DFT results

[DFT (r2SCAN)] RbPO2NH [R-3]: elongation of the Wulff polyhedron = 1.01, ECS flatness = 1, largest {hkl} Wulff area fraction = 54 %, Wulff-shape surface energy Σγ_hkl A_hkl/ΣA_hkl = 0.30 J/m², formation energy of a 5 nm nanoparticle = -1.646 eV/atom, particle sphericity from the Wulff construction = 0.919
[DFT (r2SCAN)] YHf3N4 [P63/mmc]: elongation of the Wulff polyhedron = 1.24, ECS flatness = 1, largest {hkl} Wulff area fraction = 56 %, Wulff-shape surface energy Σγ_hkl A_hkl/ΣA_hkl = 1.967 J/m², formation energy of a 5 nm nanoparticle = -1.713 eV/atom, particle sphericity from the Wulff construction = 0.92
[DFT (r2SCAN)] rhombohedral Li3Rh2In3 [#160]: elongation of the Wulff polyhedron = 1, ECS flatness = 1.06, Wulff-shape surface energy Σγ_hkl A_hkl/ΣA_hkl = 0.971 J/m², formation energy of a 5 nm nanoparticle = -0.341 eV/atom, particle sphericity from the Wulff construction = 0.93
[DFT (r2SCAN)] tetragonal SmCu2Ga2 [#129]: elongation of the Wulff polyhedron = 1, ECS flatness = 1.01, largest {hkl} Wulff area fraction = 37 %, Wulff-shape surface energy Σγ_hkl A_hkl/ΣA_hkl = 1.35 J/m², formation energy of a 5 nm nanoparticle = -0.315 eV/atom, particle sphericity from the Wulff construction = 0.96
[DFT (r2SCAN)] monoclinic Ni13Ga9 [#12]: elongation of the Wulff polyhedron = 1, ECS flatness = 1.012, largest {hkl} Wulff area fraction = 13 %, Wulff-shape surface energy Σγ_hkl A_hkl/ΣA_hkl = 1.85 J/m², formation energy of a 5 nm nanoparticle = -0.202 eV/atom, particle sphericity from the Wulff construction = 0.96
[DFT (r2SCAN)] Ra2SrOsO6 [Fm-3m]: elongation of the Wulff polyhedron = 1.01, ECS flatness = 1.05, largest {hkl} Wulff area fraction = 14 %, Wulff-shape surface energy Σγ_hkl A_hkl/ΣA_hkl = 0.937 J/m², formation energy of a 5 nm nanoparticle = -2.284 eV/atom, particle sphericity from the Wulff construction = 0.95
[r²SCAN+rVV10] monoclinic Mg2Ag5Cd [#12]: elongation of the Wulff polyhedron = 1.01, ECS flatness = 1, Wulff-shape surface energy Σγ_hkl A_hkl/ΣA_hkl = 1.151 J/m², formation energy of a 5 nm nanoparticle = 0.035 eV/atom, particle sphericity from the Wulff construction = 0.94
[r²SCAN+rVV10] tetragonal Rb2BaNb2O7 [#139]: elongation of the Wulff polyhedron = 1, ECS flatness = 2.94, largest {hkl} Wulff area fraction = 62 %, Wulff-shape surface energy Σγ_hkl A_hkl/ΣA_hkl = 0.50 J/m², formation energy of a 5 nm nanoparticle = -2.844 eV/atom, particle sphericity from the Wulff construction = 0.73
[DFT (r2SCAN)] orthorhombic Mo5B6 [#65]: elongation of the Wulff polyhedron = 1.07, ECS flatness = 1.09, Wulff-shape surface energy Σγ_hkl A_hkl/ΣA_hkl = 2.362 J/m², formation energy of a 5 nm nanoparticle = -0.270 eV/atom, particle sphericity from the Wulff construction = 0.90
[DFT (r2SCAN)] AlZr3N2 [P63/mmc]: elongation of the Wulff polyhedron = 1.32, ECS flatness = 1, largest {hkl} Wulff area fraction = 47 %, Wulff-shape surface energy Σγ_hkl A_hkl/ΣA_hkl = 1.83 J/m², formation energy of a 5 nm nanoparticle = -1.225 eV/atom, particle sphericity from the Wulff construction = 0.93
[r²SCAN+rVV10] rankinite (Ca3Si2O7): elongation of the Wulff polyhedron = 1.09, ECS flatness = 1.031, largest {hkl} Wulff area fraction = 17 %, Wulff-shape surface energy Σγ_hkl A_hkl/ΣA_hkl = 1.14 J/m², formation energy of a 5 nm nanoparticle = -3.227 eV/atom, particle sphericity from the Wulff construction = 0.94
[DFT (r2SCAN)] La2Pt2Bi [P4/mbm]: elongation of the Wulff polyhedron = 1, ECS flatness = 1.18, largest {hkl} Wulff area fraction = 37 %, Wulff-shape surface energy Σγ_hkl A_hkl/ΣA_hkl = 0.832 J/m², formation energy of a 5 nm nanoparticle = -1.023 eV/atom, particle sphericity from the Wulff construction = 0.94
[r²SCAN+rVV10] monoclinic Nb5In2 [#12]: elongation of the Wulff polyhedron = 1.01, ECS flatness = 1.03, largest {hkl} Wulff area fraction = 28.8 %, Wulff-shape surface energy Σγ_hkl A_hkl/ΣA_hkl = 2.17 J/m², formation energy of a 5 nm nanoparticle = 0.282 eV/atom, particle sphericity from the Wulff construction = 0.94
[DFT (r2SCAN)] monoclinic Sc5Te6 [#12]: elongation of the Wulff polyhedron = 1, ECS flatness = 1.018, largest {hkl} Wulff area fraction = 66 %, Wulff-shape surface energy Σγ_hkl A_hkl/ΣA_hkl = 0.37 J/m², formation energy of a 5 nm nanoparticle = -1.308 eV/atom, particle sphericity from the Wulff construction = 0.81
[r²SCAN+rVV10] orthorhombic MgTa2N4 [#63]: elongation of the Wulff polyhedron = 1.027, ECS flatness = 1.05, largest {hkl} Wulff area fraction = 30 %, Wulff-shape surface energy Σγ_hkl A_hkl/ΣA_hkl = 1.90 J/m², formation energy of a 5 nm nanoparticle = -1.094 eV/atom, particle sphericity from the Wulff construction = 0.92
[DFT (r2SCAN)] CaNi3Zn2 [P6/mmm]: elongation of the Wulff polyhedron = 1.18, ECS flatness = 1, largest {hkl} Wulff area fraction = 29 %, Wulff-shape surface energy Σγ_hkl A_hkl/ΣA_hkl = 1.495 J/m², formation energy of a 5 nm nanoparticle = -0.082 eV/atom, particle sphericity from the Wulff construction = 0.96
[DFT (r2SCAN)] tetragonal HfSiO4 [#141]: elongation of the Wulff polyhedron = 1.425, ECS flatness = 1, largest {hkl} Wulff area fraction = 53 %, Wulff-shape surface energy Σγ_hkl A_hkl/ΣA_hkl = 1.41 J/m², formation energy of a 5 nm nanoparticle = -3.324 eV/atom, particle sphericity from the Wulff construction = 0.90
[DFT (r2SCAN)] orthorhombic Ti3SnO [#63]: elongation of the Wulff polyhedron = 1.17, ECS flatness = 1.14, largest {hkl} Wulff area fraction = 52 %, Wulff-shape surface energy Σγ_hkl A_hkl/ΣA_hkl = 1.352 J/m², formation energy of a 5 nm nanoparticle = -1.141 eV/atom, particle sphericity from the Wulff construction = 0.90
[DFT (r2SCAN)] tetragonal CeNi2Si3 [#139]: elongation of the Wulff polyhedron = 1.19, ECS flatness = 1, Wulff-shape surface energy Σγ_hkl A_hkl/ΣA_hkl = 1.61 J/m², formation energy of a 5 nm nanoparticle = -0.473 eV/atom, particle sphericity from the Wulff construction = 0.94
[DFT (r2SCAN)] orthorhombic LiZn3Ga [#63]: elongation of the Wulff polyhedron = 1.07, ECS flatness = 1.25, largest {hkl} Wulff area fraction = 40 %, Wulff-shape surface energy Σγ_hkl A_hkl/ΣA_hkl = 0.77 J/m², formation energy of a 5 nm nanoparticle = -0.031 eV/atom, particle sphericity from the Wulff construction = 0.93
[DFT (r2SCAN)] monoclinic LaCu3Si2 [#12]: elongation of the Wulff polyhedron = 1.03, ECS flatness = 1.13, largest {hkl} Wulff area fraction = 14 %, Wulff-shape surface energy Σγ_hkl A_hkl/ΣA_hkl = 1.294 J/m², formation energy of a 5 nm nanoparticle = -0.293 eV/atom, particle sphericity from the Wulff construction = 0.95
[DFT (r2SCAN)] MgTa2O6 [P42/mnm]: elongation of the Wulff polyhedron = 1.35, ECS flatness = 1, largest {hkl} Wulff area fraction = 43 %, Wulff-shape surface energy Σγ_hkl A_hkl/ΣA_hkl = 1.258 J/m², formation energy of a 5 nm nanoparticle = -3.018 eV/atom, particle sphericity from the Wulff construction = 0.92
[r²SCAN+rVV10] triclinic Ag3TeS [#2] (remark: with most of the surface rearranged): elongation of the Wulff polyhedron = 1.05, ECS flatness = 1.353, largest {hkl} Wulff area fraction = 18 %, Wulff-shape surface energy Σγ_hkl A_hkl/ΣA_hkl = 0.43 J/m², formation energy of a 5 nm nanoparticle = 0.044 eV/atom, particle sphericity from the Wulff construction = 0.91
[r²SCAN+rVV10] Sc4Ge3 [I-43d]: elongation of the Wulff polyhedron = 1, ECS flatness = 1, Wulff-shape surface energy Σγ_hkl A_hkl/ΣA_hkl = 1.639 J/m², formation energy of a 5 nm nanoparticle = -0.699 eV/atom, particle sphericity from the Wulff construction = 0.98
[DFT (r2SCAN)] tetragonal BaLa2PtO5 [#127]: elongation of the Wulff polyhedron = 1, ECS flatness = 1.05, Wulff-shape surface energy Σγ_hkl A_hkl/ΣA_hkl = 1.22 J/m², formation energy of a 5 nm nanoparticle = -2.748 eV/atom
[r²SCAN+rVV10] orthorhombic Sc2Rh3Au3 [#47]: elongation of the Wulff polyhedron = 1, ECS flatness = 1.07, largest {hkl} Wulff area fraction = 38 %, Wulff-shape surface energy Σγ_hkl A_hkl/ΣA_hkl = 2.094 J/m², formation energy of a 5 nm nanoparticle = -0.445 eV/atom, particle sphericity from the Wulff construction = 0.96
[DFT (r2SCAN)] Ba2Nb5O9 [P4/mmm]: elongation of the Wulff polyhedron = 1, ECS flatness = 1.19, largest {hkl} Wulff area fraction = 40.1 %, Wulff-shape surface energy Σγ_hkl A_hkl/ΣA_hkl = 1.35 J/m², formation energy of a 5 nm nanoparticle = -2.665 eV/atom, particle sphericity from the Wulff construction = 0.88
[DFT (r2SCAN)] ZrTi5N6 [C2/m]: elongation of the Wulff polyhedron = 1, ECS flatness = 1.001, Wulff-shape surface energy Σγ_hkl A_hkl/ΣA_hkl = 1.47 J/m², formation energy of a 5 nm nanoparticle = -1.770 eV/atom, particle sphericity from the Wulff construction = 0.81
[DFT (r2SCAN)] monoclinic CoTeO4 [#14]: elongation of the Wulff polyhedron = 1.31, ECS flatness = 1.015, largest {hkl} Wulff area fraction = 45 %, Wulff-shape surface energy Σγ_hkl A_hkl/ΣA_hkl = 0.91 J/m², formation energy of a 5 nm nanoparticle = -1.052 eV/atom, particle sphericity from the Wulff construction = 0.91
[r²SCAN+rVV10] cubic Pa2Ir6B [#225]: elongation of the Wulff polyhedron = 1, ECS flatness = 1, largest {hkl} Wulff area fraction = 49 %, Wulff-shape surface energy Σγ_hkl A_hkl/ΣA_hkl = 2.507 J/m², formation energy of a 5 nm nanoparticle = -0.531 eV/atom, particle sphericity from the Wulff construction = 0.97
[DFT (r2SCAN)] rhombohedral BiGaTe2 [#160]: elongation of the Wulff polyhedron = 1
[DFT (r2SCAN)] orthorhombic Ti4GaC2 [#63]: elongation of the Wulff polyhedron = 1.02, ECS flatness = 1.052, largest {hkl} Wulff area fraction = 50 %, Wulff-shape surface energy Σγ_hkl A_hkl/ΣA_hkl = 2.15 J/m², formation energy of a 5 nm nanoparticle = -0.571 eV/atom, particle sphericity from the Wulff construction = 0.89